Computed values

1. Si3H8(a) → SiH3SiH2(a) + SiH3(a) on Si-terminated NiSi2(111) with 1.7 adsorbed PF3 per nm², 1.15 nm² cell: RPBE//rev-vdW-DF2 (remark: not checked against measurements; an adsorbed state may be short-lived) reaction energy at infinite separation of the adsorbed species -1.12 eV
2. sapphire (aluminum oxide), substitutional vanadium on the aluminum site, charge 0, spin 1, about C3 symmetry, nucleus: O with 4 Al at 1.85 to 1.97 Å, 3.89 Å from the atom with the most spin, mean of 3 alike: HSE06 isotropic part of the ¹⁷O hyperfine tensor -0.42 MHz, anisotropic part b of the ¹⁷O hyperfine interaction (A∥ = a_iso + 2b) -0.21 MHz, ¹⁷O NQCC 2.33 MHz, ηQ 0.46, Voronoi spin population of the atom 0.000 electrons
3. amorphous In-Ga oxide (In:Ga = 1:2), O atom (neighbours Ga at 1.87 Å (which has 4 O), Ga at 1.91 Å (4 O), Ga at 1.93 Å (4 O)), defect-free, quenched sample 2, 1 eV broadening, energy scale calibrated to ZnO's measured peak: LAK with a full core hole on r²SCAN geometries (remark: not checked against measurements; a learned potential made the glass) O K-edge XANES peak height (absolute cross section, peak 1 of 2) 1.37 Mb, O K-edge absorption cross section at the 2nd of 2 peaks 0.86 Mb
4. bare MgO(100), ligand transfer O* + SiF4 → O-SiF3* + F*, which hands F to a top Mg atom (originally bonded to 5 O), 1.41 nm² cell: rev-vdW-DF2//r²SCAN+rVV10 (remark: not checked against measurements; a higher saddle may lie on the way; a lower path may exist; the saddle covers only a later part of the step; the saddle may be that of another motion) E(TS) − E(adsorbed state) 1.74 eV, transition state energy with respect to the separated reactants 0.25 eV, overall activation barrier (maximum energy increase from any state to a subsequent one) 1.74 eV